First-principles data

Crystal	Case	Theory	Remark	Quadrupole coupling C_Q of ¹⁷O [MHz]
a-InGaZnO4 cooled at a rate of 3 × 10¹² K/s	O atom (bonded to 1 In, 2 Ga and 1 Zn; 2.96 Å from the defect) at interstitial H (charge -1; as H on metal; nearest metals Zn at 1.6 Å, Zn at 1.8 Å, Ga at 2.8 Å, Ga at 3.0 Å and In at 3.1 Å)	LAK on r²SCAN geometries	such values missed their lab check; a learned potential made the glass; usually not the lowest form at this charge	-3.92